DFT results

near-interfacial (V_O + 2 F) defect in the a-Al2O3/bixbyite In2O3(001) heterostructure, 1.2 Å into the amorphous Al2O3 from interface 1 by r2SCAN (remark: one site in one model; a lower structure may be missing; not checked against measurements) => binding energy (positive if bound) relative to 2 separate atoms of interstitial F 5.2 Å into the amorphous Al2O3 (Fermi level at the VBM of bixbyite In2O3) 1.81 eV, binding energy (positive if bound) relative to 2 separate atoms of interstitial F 5.2 Å into the amorphous Al2O3 (Fermi level at mid-gap of bixbyite In2O3) 1.81 eV, binding energy (positive if bound) relative to 2 separate atoms of interstitial F 5.2 Å into the amorphous Al2O3 (Fermi level at the CBM of bixbyite In2O3) 1.81 eV